Calculated properties

Formula  Symmetry  Method  Result
LuRh3B2  P6/mmm  DFT-PBEsol  ρ(300 K) 30.9 μΩ·cm
SnMgO2  I4mm  HSE06+D3  computed direct gap Eg,dir 3.110 eV
IrZrP  F-43m  PET-OMAD-S (machine-learned potential)  Hill shear modulus 51.30 GPa; Hill Young's modulus EH 142.6 GPa; C11 269.0 GPa; C12 190.1 GPa; C44 61.16 GPa; ν_VRH 0.390
TaNb3As2P2  Cm  PET-MAD-S 1.6 (machine-learned potential)  shear sound speed (polycrystalline) 3.377 km s⁻¹; Debye temperature derived from elastic moduli 436.7 K